Simulation summary

When rutile titanium dioxide [P4$_{2}$/mnm] ((001) biaxial strain, ε$_{∥}$ = +1%, ε$_{⊥}$ = 0) is calculated with PBEsol, the nearest-neighbor distance averaged over all atoms is 1.948 Å, the shortest Ti–X distance (X in the first shell) is 1.948 Å and the maximum distance from Ti to its first-shell neighbors is 2.003 Å.